First-principles data

| formula | symmetry | experiment | method | enthalpy of formation [eV per atom] |
|---|---|---|---|---|
| Ba2PbTeO6 | No. 12 | - | DFT-HSE06 | -1.9 |
| TlI-type SnS | - | SnS (Pnma): formation enthalpy = -100 kJ/mol (298 K) | DFT-HSE06 | -0.4 |
| α-ThCl4 | - | formation enthalpy = -1186.8 kJ/mol (tetragonal, 298 K) | r2SCAN+rVV10 | -2.6 |
| tetragonal PbSnF4 | - | - | DFT-r2SCAN | -2.5 |
| CsAcO2 | R3m | - | DFT-PBEsol | -2.5 |
| KAgBeF4 | No. 82 | - | r2SCAN+rVV10 | -2.7 |
| PbLaO2Cl | P21/m | - | DFT-r2SCAN | -2.6 |
| KSCl5 | C2 | - | DFT-r2SCAN | -0.8 |